Task: estimate the r2SCAN-L result for B2 TiPt (space group Pm-3m).
Answer: ΔEf -0.8 eV/atom

Task: estimate the DFT-PBEsol result for CsAuBr₂ (space group P4/nmm, #129).
Answer: ΔEf -1.0 eV/atom

Task: estimate the DFT-PBEsol result for Bi2InS4I (space group C2/m).
Answer: ΔEf -0.5 eV/atom

Q: What does DFT-r2SCAN give for Pb3Cu2SSe4 (space group R3m)?
A: The ΔEf is -0.4 eV/atom.

Task: estimate the SCAN result for Bi₅As₄Te (space group Immm, #71) (remark: doubtful: it includes the strain energy of another functional's geometry).
Answer: ΔEf 0.1 eV/atom

Task: estimate the RPA@r2SCAN result for PdIn₂ (space group Fm-3m, #225).
Answer: ΔEf -0.5 eV/atom

Q: What does PET-OMat-S (machine-learned potential) give for LaInCaTe3 (space group Cmcm)?
A: The ΔEf is -1.1 eV/atom.

Q: What does rVV10 give for ordered Hf₁.₅Ti₀.₅Ru (space group Amm2, #38) (remark: doubtful: it includes the strain energy of another functional's geometry)?
A: The ΔEf is -0.4 eV/atom.

Task: estimate the DFT-PBEsol result for MnRhPtNi (space group Pmmm, #47).
Answer: ΔEf -0.2 eV/atom

Task: estimate the DFT-PBEsol result for MgY2SnO6 (space group P-6m2).
Answer: ΔEf -2.8 eV/atom

Q: What does PET-OMat-S (machine-learned potential) give for Hf₂TiSi₂ (space group C2/m, #12)?
A: The ΔEf is -0.7 eV/atom.

Task: estimate the DFT-PBEsol result for Nb₃Pd₄ (space group I4/mmm, #139).
Answer: ΔEf -0.3 eV/atom

Q: What does optB88-vdW give for NaAc2FeSe6 (space group Fm-3m) (remark: doubtful: it includes the strain energy of another functional's geometry)?
A: The ΔEf is -1.1 eV/atom.

Task: estimate the SevenNet-l3i5 (machine-learned potential) result for Sc₆Ru₃Ir₂ (space group Immm, #71).
Answer: ΔEf -0.7 eV/atom

Task: estimate the DFT-PBEsol result for Ba4ZrSn2RuO12 (space group R-3m).
Answer: ΔEf -2.5 eV/atom

Task: estimate the DFT-r2SCAN result for NpSbS (space group P4/nmm).
Answer: ΔEf -1.5 eV/atom

Task: estimate the DFT-HSE06 result for TaMo2C2 (space group R-3m).
Answer: ΔEf -0.3 eV/atom

Q: What does BEEF-vdW give for SrTeSe2 (space group P4mm)?
A: The ΔEf is -1.0 eV/atom.

Q: What does DFT-PBEsol give for Al₅P₂AsSb₂ (space group P1, #1) (remark: doubtful: it relaxed to a cell whose proportions differ from the given one's by over 8%)?
A: The ΔEf is -0.3 eV/atom.

Task: estimate the DFT-PBEsol result for La4Ti3O12 (space group R-3).
Answer: ΔEf -3.5 eV/atom

Task: estimate the DFT-PBEsol result for RuNi₃Co₂ (space group P3m1, #156).
Answer: ΔEf 0.1 eV/atom

Q: What does DFT (LDA) give for Pt4Rh2NiAl7 (space group C2/m) (remark: doubtful: it includes the strain energy of another functional's geometry)?
A: The ΔEf is -1.0 eV/atom.

Task: estimate the DFT-PBEsol result for TiRu₂Ni (space group P4/mmm, #123).
Answer: ΔEf -0.3 eV/atom

Task: estimate the DFT-PBEsol result for CrFe2Te4 (space group C2/m).
Answer: ΔEf -0.1 eV/atom

Task: estimate the DFT-r2SCAN result for Ni₃Si₄ (space group C2/m, #12).
Answer: ΔEf -0.4 eV/atom

Task: estimate the r2SCAN+D3(BJ) result for Sr₂TeSeS₂ (space group Pm, #6).
Answer: ΔEf -1.5 eV/atom

Task: estimate the DFT-PBEsol result for Mn₂CoGe (space group P4/mmm, #123).
Answer: ΔEf -0.1 eV/atom

Task: estimate the SevenNet-l3i5 (machine-learned potential) result for CuGeF₆ (space group P-1, #2).
Answer: ΔEf -2.1 eV/atom

Task: estimate the optB88-vdW result for W3VS6Se2 (space group P3m1) (remark: doubtful: it includes the strain energy of another functional's geometry).
Answer: ΔEf -0.9 eV/atom

Task: estimate the DFT-r2SCAN result for Bi₆O₈Te (space group R-3, #148).
Answer: ΔEf -1.2 eV/atom

Q: What does DFT-PBEsol give for CrTi2NbN4 (space group R3m)?
A: The ΔEf is -1.4 eV/atom.

Task: estimate the optB88-vdW result for Y₂Zr₂BiSb (space group Cmcm, #63) (remark: doubtful: it includes the strain energy of another functional's geometry).
Answer: ΔEf -0.7 eV/atom